Simulation summary

tetragonal ScAg8 [No. 139], (110) slab, 12.2 Å film; DFT (r2SCAN); mean distance to the nearest neighbour 2.889 Å; distance between the film's outermost nuclei 10.35 Å; shortest distance between two atoms 2.855 Å
trigonal Bi2InSb3Te9 [No. 156], Sn at the Bi position (Sn_{Bi}) (site 1 of 2), 1 in 6; HSE06+D3(BJ); calculated gap between filled and empty levels 0.000 eV
monoclinic LaYBiSc3O9 [No. 8]; DFT (PBEsol); energy of formation -3.13 eV per atom
orthorhombic Hg3Zn3Se2Te4 [No. 25], Cu at the Hg position (Cu_{Hg}) (site 2 of 3), 1 in 6; DFT (r2SCAN); lattice constant a 4.272 Å; lattice constant b 4.329 Å; lattice constant c 18.68 Å; mean distance from the doped site to its 4 nearest neighbours 2.498 Å; change in volume per atom -3.201 %
monoclinic ordered Sr0.5Ca0.5Ru2Ga5 [No. 12]; DFT (PBEsol); volume 17.8 Å³ per atom
W2TiMoS8 [Pmm2], neutral H interstitial, 24-atom cell, from the pure elements; HSE06+D3(BJ) (remark: doubtful: it includes the strain energy of another functional's geometry); defect formation energy -0.23 eV
monoclinic PbGe2Br6 [No. 12], two-dimensional crystal, 1 layer; HISS; calculated smallest direct gap 3.860 eV; hole mass (harmonic mean over directions) 1.301 m_e
PdAgTl2Cl6 [I4/m], Cd substituting for Tl, 1 in 6; PET-OMat-S (machine-learned potential); substitution energy -0.16 eV
orthorhombic V11Ir [No. 71], (001) slab, 6.2 Å film; DFT (PBEsol); density of states within about 0.2 eV of the Fermi level 1.417 states/eV per atom
Sc4GaTe2Se [P2/m], neutral Te interstitial, 32-atom cell, from the pure elements; MS-PBEl (remark: doubtful: it includes the strain energy of another functional's geometry); defect formation energy 2.12 eV
tetragonal YGeS [No. 129], (100) slab, 11.2 Å film; HISS+SOC (remark: doubtful: it includes the strain energy of another functional's geometry); surface energy 1.17 J/m²
orthorhombic Cd2HgS2Se [No. 44], (010) slab, 4.2 Å film; HSEsol (remark: doubtful: it includes the strain energy of another functional's geometry); surface energy 0.28 J/m²
triclinic ordered YAgSTe0.5Se0.5 [No. 1]; DFT (LDA) (remark: doubtful: it includes the strain energy of another functional's geometry); energy of formation -1.23 eV per atom
monoclinic CSiO4 [No. 4]; MS2; calculated widest gap near the Fermi level 7.002 eV; calculated gap between filled and empty levels 7.002 eV
monoclinic BaSnS3 [No. 12]; DFT (r2SCAN); volume 29.0 Å³ per atom
rhombohedral BaTl2Cr2O8 [No. 166], neutral missing O atom (V_{O}) (2-fold site), 26-atom cell; DD-r2SCANH; calculated gap between filled and empty levels 3.366 eV; net spin moment of the cell 2 μB; largest spin moment on one atom 1.542 μB
rhombohedral ordered Mg0.4Cd0.6S0.8Se0.2 [No. 160], (11-20) slab, 6.2 Å film; HSE12s; ionization potential 6.57 eV
Hg2CuTi-type Mn2CoGe, (110) slab, 4.0 Å film; DFT (PBEsol) (remark: doubtful: the run may have ended in a false, metastable or unconverged electronic or spin state); net moment 2.00 μB per atom
Co2Si [Pnma]; DFT (r2SCAN); density of states within about 0.4 eV of the Fermi level 0.658 states/eV per atom; spin polarisation near the Fermi level -31.79 %; largest spin moment on one atom 1.079 μB
tetragonal hafnium orthosilicate (HfSiO4) [No. 141], K at the Hf position (K_{Hf}), 1 in 8; DFT (PBEsol) (remark: doubtful); substitution energy 14.26 eV
monoclinic Cu3AgZn2Si2S8 [No. 5]; AM05 (remark: doubtful: it includes the strain energy of another functional's geometry); energy of mixing from Cu2ZnSiS4 and Ag2ZnSiS4 in the I-4 structure 16.07 meV/atom
tetragonal IrCoGa2 [No. 123], Al at the Co position (Al_{Co}), 1 in 8; DFT (PBEsol) (remark: doubtful); net spin moment of the cell 2.324 μB
orthorhombic AgCuIn4 [No. 69]; DFT (PBEsol); density of states within about 0.4 eV of the Fermi level 0.353 states/eV per atom
Cu2GeS3 [Cmc21]; r2SCAN+rVV10 (remark: doubtful); hole mass (harmonic mean over directions) 0.366 m_e
monoclinic U2SbAsSe2 [No. 11], (010) slab, 6.0 Å film; DFT (LDA); net moment 0.78 μB per atom
tetragonal SrTiNiAs2 [No. 119], (100) slab, 3.9 Å film; DFT (r2SCAN); calculated band gap 0.63 eV
rhombohedral rubidium hydrogen sulfide (RbHS) [No. 160]; optB88-vdW; calculated widest gap near the Fermi level 3.033 eV; calculated gap between filled and empty levels 3.033 eV
trigonal Ca2Pd6As3 [No. 157], Sc at the Ca position (Sc_{Ca}), 1 in 6; r2SCAN+SOC (remark: doubtful: it includes the strain energy of another functional's geometry); substitution energy 0.45 eV
FrK2As [Fm-3m]; DFT (PBEsol) (remark: doubtful); hole mass (harmonic mean over directions) 0.242 m_e
cubic spinel zinc germanate [No. 227]; evGW0@r2SCAN; calculated band gap 3.97 eV [measured: Zn2GeO4 (R-3): band gap 4.68 eV]
monoclinic W6Ag [No. 12]; DFT (PBEsol); lowest optical phonon at the zone centre (negative if imaginary) 113.4 cm⁻¹
Li2HfCl6 [R-3], sheet, 2 layers; rVV10; electron affinity 4.07 eV